interstitial H near the SiO2/Si0.75Ge0.25(110) interface, with Si0.75Ge0.25 strained to match Si, 0.6 Å into the Si0.75Ge0.25 from interface 2, bonded to 1 O at charge +1, bonded to 1 Si at charge -1, Fermi level at the VBM of Si0.75Ge0.25, against H2 molecules; HSE06 hybrid DFT (remark: one site in one model; not checked against measurements); ΔH_f (q = 0) 1.52 eV; ΔH_f (q = -1) 1.81 eV
organosilicate glass (SiCOH) in porous form (methyl:Si = 2:3, cell formula Si27C18O45H54), reaction Si-CH3 + HCl → Si-Cl + CH4 of one molecule with one Si-CH3 bond, at one 1.84 Å bond picked for a low product, with the attacked Si bonded to 3 O and 1 C, and the leaving C to 3 H and 1 Si at angles of 110°, 111° and 111° to the bond, in the product; r²SCAN+rVV10 (remark: the glass is a bond-switching model); d(Si–Cl) between the attacked atom and the Cl from the molecule 2.05 Å
bare (100) face of TiN, N atom (bonded to 2 C and Si, and to Ti of the surface) of intact adsorbed SiMe3(NMe2), coverage 0.86 per nm²; PBEsol ΔSCF on r²SCAN+rVV10 geometries (remark: its lab check passed, but had no case like this; the hole is probably overscreened in this small cell); N 1s binding energy (referenced to the Fermi level, calibrated to one measured line) 400.54 eV; ΔE_B(N 1s) relative to the substrate line 3.11 eV
Ta(NH3)F5* → TaF5* + NH3* on the N-terminated ε-TaN(10-11) surface; r²SCAN+rVV10//rev-vdW-DF2 (remark: this method puts whole depositions too far uphill); reaction energy with each species adsorbed separately -0.53 eV